Computed values

crystal; space group; case; theory; remark; result
TaNb10; C2/m; (110) surface, 9.6 Å film; DFT-r2SCAN; -; calculated band gap 0.00 eV
Y4IrIn; F-43m; cobalt substituting for iridium, 1 in every 4 substituted; DFT-HSE06; -; density of states within about 0.4 eV of the Fermi level 0.621 states/eV per atom
Y2IrPdC; P4/mmm; Lu substituting for Y, 1 in 12; DFT-r2SCAN; -; density of states within about 0.4 eV of the Fermi level 0.386 states/eV per atom
PuCo2Si2; Fmmm; platinum substituting for cobalt, 1 in every 12 substituted; DFT-PBEsol; -; "lattice constant a 5.406 Å; lattice constant b 5.417 Å; lattice constant c 9.816 Å; mean distance from the doped site to its 4 nearest neighbours 2.377 Å; change in volume per atom 1.451 %"
HfSe; P63/mmc; neutral Hf vacancy, 36-atom cell, Se-rich; MS-PBEl; doubtful: it includes the strain energy of another functional's geometry; formation energy -1.37 eV
K3NiO2; P41212; neutral Ni interstitial, 24-atom cell; DFT-PBEsol; -; "net spin moment of the cell 4 μB; largest spin moment on one atom 0.826 μB"
MgCdHgS3; P3m1; Al substituting for Cd (site 1 of 2), 1 in 8; DFT-r2SCAN; -; "lattice constant a 4.120 Å; lattice constant c 20.07 Å; mean distance from the doped site to its 4 nearest neighbours 2.303 Å; change in volume per atom -0.305 %"
Nb2MoAlC2; P3m1; -; BEEF-vdW; -; density of states within about 0.4 eV of the Fermi level 0.489 states/eV per atom
Ba2AuO2Br; R-3m; sulfur substituting for bromine, 1 in every 4 substituted; DD-RSH-CAM; doubtful: the run may have ended in a false, metastable or unconverged electronic or spin state; "calculated widest gap near the Fermi level 3.866 eV; calculated gap between filled and empty levels 0.000 eV"
CaRu2O6; P-31m; neutral oxygen vacancy, supercell of 27 atoms; DFT-PBEsol; doubtful: the moment doesn't fit the electron count, so bands are partly filled on this k-mesh; "net spin moment of the cell 1.221 μB; largest spin moment on one atom 0.399 μB"
HfZr3Se4Te4; Cm; -; HSE06+D3(BJ); -; density of states within about 0.4 eV of the Fermi level 0.130 states/eV per atom
Fe5Al4Si(110) slab; P4/mmm; 6.0 Å thick film; DFT-PBEsol; -; "density of states within about 0.2 eV of the Fermi level 1.127 states/eV per atom; spin polarisation near the Fermi level -58.27 %; largest spin moment on one atom 1.911 μB"
Cs2NaMnH6(11-20) slab; P-3m1; 12.4 Å thick film; DFT-HSE06; -; calculated band gap 1.61 eV
Ni2PtF8; -; (001) film, about 8 Å thick (on the ordered crystal's own axes); EV93; not the ground state; largest spin moment on one atom 1.682 μB
PtSi2; Pnnm; -; DFT-HSE06; doubtful: it includes the strain energy of another functional's geometry; formation energy -0.50 eV/atom
CaMgSb2; Pmmn; -; DFT-r2SCAN; -; volume 27.8 Å³/atom